Calculated properties

When Nb₄Co₄SnPb₃ (space group P-43m, no. 215) is calculated with rSCAN (remark: doubtful: it includes the strain energy of another functional's geometry), the enthalpy of mixing ΔH_mix from the F-43m end members NbCoSn and NbCoPb is 0.708 meV atom⁻¹.